Compound & Space group & Theory & Remark & Energy of mixing from Ba3Si6N2O12 and Sr3Si6N2O12 in the P-3 structure [meV/atom] \\
\hline
Sr2BaSi6N2O12 & P-3, #147 & r2SCAN+rVV10 & doubtful: it includes the strain energy of another functional's geometry & 2.514 \\